Simulation summary

Within r²SCAN, (111) cleavage with Mg replacing Cu atoms at the fracture plane in Cu (copper) (space group Fm-3m, No. 225) (Γ_Mg = 4.52 nm⁻² (1 per 4 primitive 2D cells), cell charge q = 0, cleaved between atomic planes spaced by 2.06 Å) (remark: this method missed its lab check) is found to have a relaxed ΔW_sep per Mg atom (bulk-to-surface E_seg, negative if embrittling) of -0.66 eV and a change in relaxed work of separation ΔW_sep/W_sep,0 relative to the pure crystal of -15.3 %.